Computed values

According to r²SCAN+rVV10, the reaction O-[C3H9Si]* + Mo(NtBu)2(NMe2)2 → O-Mo(NtBu)2(NMe2)* + [C3H9Si]NMe2 (Mo(NtBu)2(NMe2)2 = bis(tert-butylimido)bis(dimethylamido)molybdenum) at a full inhibitor layer of (dimethylamino)trimethylsilane (bound by SiMe3(NMe2) + H* → SiC3H9* + C2H7N; 2.7 per nm²) on non-crystalline Al2O3 with 7.2 surface OH groups per square nanometer (1.11 nm² surface unit cell) (remark: one patch of a glass that a learned potential made; the slab has a lower form) has a QTAIM charge of the reacting O atom at the transition state of -1.64 e, a QTAIM charge of the reacting Si atom at the transition state of 2.98 e, a QTAIM charge of the reacting Mo atom at the transition state of 2.27 e and a QTAIM charge of the reacting N atom at the transition state of -1.19 e. At the r²SCAN+rVV10 level, the reaction O-H* + WCl5 → O-WCl4* + HCl at a full inhibitor layer of acetic acid (bound by AcOH + OH* → C2H3O2* + H2O; 3.4 per nm²) on non-crystalline SiO2 with 4.1 surface OH groups per square nanometer (1.45 nm² surface unit cell) (remark: one patch of a glass that a learned potential made; the slab has a lower form) shows a QTAIM charge of the reacting O atom at the transition state of -1.46 e, a QTAIM charge of the reacting H atom at the transition state of 0.42 e, a QTAIM charge of the reacting W atom at the transition state of 2.38 e and a QTAIM charge of the reacting Cl atom at the transition state of -0.38 e.